Q: What does PET-OMat-S (machine-learned potential) give for a free-standing 2D crystal of ordered Sn0.5Ge0.5Te1.5Se0.5 (remark: doubtful: the cell and its end members may not have kept one structure)?
A: The energy of mixing from SnGeSe4 and SnGeTe4 as such sheets is 15.05 meV/atom.

Task: estimate the MACE-MPA-0 (machine-learned potential) result for a free-standing 2D crystal of ordered Sn0.5Ge0.5Te0.25Se1.75.
Answer: energy of mixing from SnGeSe4 and SnGeTe4 as such sheets 10.19 meV/atom